DFT results

## (1 0 0) Sc5SnBi4 surface (#87), thickness t = 9.4 Å
vdW-DF3-opt2 results
N(E) within ~0.2 eV of EF: 0.505 states/eV per atom

## (1 0 0) Ag5Sn surface (#65), thickness t = 4.2 Å
WC results
N(E) within ~0.2 eV of EF: 0.325 states/eV per atom

## Ca2Ag3In2 (#12)
r²SCAN results
N(E) within ~0.2 eV of EF: 0.490 states/eV per atom

## L12 PdCu3 (#221)
r²SCAN results
N(E) within ~0.2 eV of EF: 0.365 states/eV per atom
mean Fermi speed: 7.305 10⁵ m/s